{"compound": "gas-phase abstraction Pt(CH3)2(cod) + O → Pt(cyclo[CH2CH2CHCHCH2CHCHCH])(CH3)2 + OH", "system": "cod: 1,5-cyclooctadiene", "method": "ωB97X-D3(BJ)", "length of the reacting C–H bond in the first reactant [Å]": 1.11, "Mayer bond order (MBO) of the reactive C–H bond in the first reactant": 0.94, "atomic charge of Pt in the first reactant from Hirshfeld population analysis [e]": 0.36, "C Hirshfeld charge (reaction site, first reactant) [e]": -0.07}
{"compound": "transition state of the gas-phase abstraction Cu(iPr-amd) + O → Cu(CH3CH(CH3)NC(CH3)NC(CH3)CH3) + OH", "system": "triplet path; iPr-amd: N,N'-diisopropylacetamidinate", "method": "ωB97X-D3(BJ)", "breaking C–H bond length [Å]": 1.27, "Mayer bond order for the C-H bond being cleaved": 0.59, "length of the developing oxygen–hydrogen bond [Å]": 1.32, "Mayer bond order of the developing oxygen–hydrogen bond": 0.38}
{"compound": "reactant complex of the gas-phase abstraction Co(tmeda)Cl2 + O → Co(CH3N(CH2)CH2CH2N(CH3)CH3)Cl2 + OH", "system": "quartet; tmeda: tetramethylethylenediamine", "method": "ωB97X-D3(BJ)", "r(C–H) of the scissile bond [Å]": 1.09, "Mayer bond order of the reaction's scissile C–H bond": 0.94, "O-H bond distance (bond that forms during the reaction) [Å]": 2.45, "O-H Mayer bond order (bond formed by the reaction)": 0.00}
{"compound": "the gas-phase abstraction W(CH3)6 + H → W(CH2)(CH3)5 + H2", "method": "ωB97X-D3(BJ)", "length of the reacting C–H bond in the first reactant [Å]": 1.10, "Mayer bond order (MBO) of the reactive C–H bond in the first reactant": 0.94, "atomic charge of W in the first reactant from Hirshfeld population analysis [e]": 0.64, "C Hirshfeld charge (reaction site, first reactant) [e]": -0.24}
{"compound": "gas-phase abstraction Ru(EtCp)2 + F → Ru(cyclo[C(CHCH3)CHCHCHCH])(EtCp) + HF", "method": "ωB97X-D3(BJ)", "length of the reacting C–H bond in the first reactant [Å]": 1.10, "Mayer bond order (MBO) of the reactive C–H bond in the first reactant": 0.94, "atomic charge of Ru in the first reactant from Hirshfeld population analysis [e]": 0.30, "C Hirshfeld charge (reaction site, first reactant) [e]": -0.07}
{"compound": "intermediate of the gas-phase oxidative addition Rh(hfac)(CO) + CH4 → RhH(hfac)(CH3)(CO)", "system": "singlet, with both the old and the new bonds; hfac: hexafluoroacetylacetonate", "method": "ωB97X-D3(BJ)", "r(C–H) of the scissile bond [Å]": 1.14, "Mayer bond order of the reaction's scissile C–H bond": 0.81, "Rh-C bond distance (bond that forms during the reaction) [Å]": 2.38, "Rh-C Mayer bond order (bond formed by the reaction)": 0.31, "Rh-H bond distance (bond that forms during the reaction) [Å]": 1.87, "Rh-H Mayer bond order (bond formed by the reaction)": 0.22}
{"compound": "reactant adduct Nb(N(CH₃)₂)5···OH of the gas-phase abstraction leading to Nb(CH₃NCH₂)(N(CH₃)₂)4 + H₂O", "system": "total electron spin 1/2", "method": "ωB97X-D3(BJ)", "r(C–H) of the scissile bond [Å]": 1.10, "Mayer bond order of the reaction's scissile C–H bond": 0.94, "O-H bond distance (bond that forms during the reaction) [Å]": 2.24, "O-H Mayer bond order (bond formed by the reaction)": 0.00}
{"compound": "the reactant complex of the gas-phase abstraction Cu(iPr-amd) + NH2 → Cu(CH3CH(CH2)NC(CH3)NCH(CH3)CH3) + NH3", "system": "doublet; iPr-amd: N,N'-diisopropylacetamidinate", "method": "ωB97X-D3(BJ)", "r(C–H) of the scissile bond [Å]": 1.10, "Mayer bond order of the reaction's scissile C–H bond": 0.96, "N-H bond distance (bond that forms during the reaction) [Å]": 3.78, "N-H Mayer bond order (bond formed by the reaction)": 0.00}
{"compound": "the reactant complex of the gas-phase abstraction Ti(CH3)Cl3 + OH → Ti(CH2)Cl3 + H2O", "system": "doublet", "method": "ωB97X-D3(BJ)", "r(C–H) of the scissile bond [Å]": 1.10, "Mayer bond order of the reaction's scissile C–H bond": 0.92, "O-H bond distance (bond that forms during the reaction) [Å]": 2.92, "O-H Mayer bond order (bond formed by the reaction)": 0.00}
{"compound": "the gas-phase abstraction Si(CH3)4 + CF3 → Si(CH2)(CH3)3 + CHF3", "method": "ωB97X-D3(BJ)", "length of the reacting C–H bond in the first reactant [Å]": 1.10, "Mayer bond order (MBO) of the reactive C–H bond in the first reactant": 0.93, "C Hirshfeld charge (reaction site, first reactant) [e]": -0.24}
{"compound": "reactant complex of the gas-phase abstraction Ir(cod)Cp + H → Ir(cyclo[CH2CH2CHCHCH2CHCHCH])Cp + H2", "system": "doublet; cod: 1,5-cyclooctadiene", "method": "ωB97X-D3(BJ)", "r(C–H) of the scissile bond [Å]": 1.10, "Mayer bond order of the reaction's scissile C–H bond": 0.94, "hydrogen–hydrogen distance for the bond formed by the reaction [Å]": 2.13, "Mayer bond index for the H-H bond formed by the reaction": 0.00}
{"compound": "gas-phase abstraction TS connecting the reactants Nb(CH₃O)₅ + CH₃ to the products Nb(CH₃O)₄(HCHO) + CH₄", "system": "doublet-state reaction", "method": "ωB97X-D3(BJ)", "breaking C–H bond length [Å]": 1.29, "Mayer bond order for the C-H bond being cleaved": 0.59, "length of the developing carbon–hydrogen bond [Å]": 1.42, "Mayer bond order of the developing carbon–hydrogen bond": 0.46}
{"compound": "gas-phase [Co(tmeda)Cl₂] + OH ⟶ [Co(CH₃N(CH₃)CH₂CHN(CH₃)CH₃)Cl₂] + H₂O", "system": "tmeda: tetramethylethylenediamine", "method": "ωB97X-D3(BJ)", "length of the reacting C–H bond in the first reactant [Å]": 1.11, "Mayer bond order (MBO) of the reactive C–H bond in the first reactant": 0.93, "atomic charge of Co in the first reactant from Hirshfeld population analysis [e]": 0.26, "C Hirshfeld charge (reaction site, first reactant) [e]": -0.02}
{"compound": "entrance-channel complex of the gas-phase Ta(CH₃)₃Cl₂ + CF₃ → Ta(CH₂)(CH₃)₂Cl₂ + CHF₃ abstraction", "system": "total electron spin 1/2", "method": "ωB97X-D3(BJ)", "r(C–H) of the scissile bond [Å]": 1.10, "Mayer bond order of the reaction's scissile C–H bond": 0.94, "C-H bond distance (bond that forms during the reaction) [Å]": 3.06, "C-H Mayer bond order (bond formed by the reaction)": 0.00}
{"compound": "gas-phase abstraction Ru(EtCp)(dmpd) + F → Ru(cyclo[C(CH2CH2)CHCHCHCH])(dmpd) + HF", "system": "dmpd: 2,4-dimethylpentadienyl", "method": "ωB97X-D3(BJ)", "length of the reacting C–H bond in the first reactant [Å]": 1.10, "Mayer bond order (MBO) of the reactive C–H bond in the first reactant": 0.97, "atomic charge of Ru in the first reactant from Hirshfeld population analysis [e]": 0.34, "C Hirshfeld charge (reaction site, first reactant) [e]": -0.12}
{"compound": "entrance-channel complex of the gas-phase Nb(CH₃O)₅ + OH → Nb(CH₃O)₄(HCHO) + H₂O abstraction", "system": "total electron spin 1/2", "method": "ωB97X-D3(BJ)", "r(C–H) of the scissile bond [Å]": 1.10, "Mayer bond order of the reaction's scissile C–H bond": 0.96, "O-H bond distance (bond that forms during the reaction) [Å]": 2.44, "O-H Mayer bond order (bond formed by the reaction)": 0.00}
{"compound": "product complex of the gas-phase abstraction Rh(MeCp)(chd) + F → Rh(cyclo[CH2CHCHCHCHCH])(MeCp) + HF", "system": "doublet; chd: 1,3-cyclohexadiene", "method": "ωB97X-D3(BJ)", "r(C–H) of the scissile bond [Å]": 2.31, "Mayer bond order of the reaction's scissile C–H bond": 0.03, "F-H bond distance (bond that forms during the reaction) [Å]": 0.95, "F-H Mayer bond order (bond formed by the reaction)": 0.89}
{"compound": "the reactant complex of the gas-phase abstraction Mo(PhMe)2 + OH → Mo(cyclo[C(CH2)CHCHCHCHCH])(PhMe) + H2O", "system": "doublet", "method": "ωB97X-D3(BJ)", "r(C–H) of the scissile bond [Å]": 1.11, "Mayer bond order of the reaction's scissile C–H bond": 0.92, "O-H bond distance (bond that forms during the reaction) [Å]": 2.21, "O-H Mayer bond order (bond formed by the reaction)": 0.09}
{"compound": "transition state on the gas-phase abstraction pathway from Si(CH₃)₄ + H to Si(CH₂)(CH₃)₃ + H₂", "system": "doublet-state reaction", "method": "ωB97X-D3(BJ)", "breaking C–H bond length [Å]": 1.38, "Mayer bond order for the C-H bond being cleaved": 0.44, "H–H distance of the bond being formed [Å]": 0.94, "MBO of the forming H–H bond": 0.52}
{"compound": "vapor-phase abstraction reaction of SiH₃N(CH₃)₂ with oxygen atoms producing SiH₃N(CH₂)(CH₃) and OH", "method": "ωB97X-D3(BJ)", "length of the reacting C–H bond in the first reactant [Å]": 1.11, "Mayer bond order (MBO) of the reactive C–H bond in the first reactant": 0.96, "C Hirshfeld charge (reaction site, first reactant) [e]": -0.06}
{"compound": "reactant complex of the gas-phase abstraction Ni(acac)2 + NH2 → Ni(CH3C(O)CHC(CH2)O)(acac) + NH3", "system": "quartet; acac: acetylacetonate", "method": "ωB97X-D3(BJ)", "r(C–H) of the scissile bond [Å]": 1.10, "Mayer bond order of the reaction's scissile C–H bond": 0.96, "N-H bond distance (bond that forms during the reaction) [Å]": 4.66, "N-H Mayer bond order (bond formed by the reaction)": 0.00}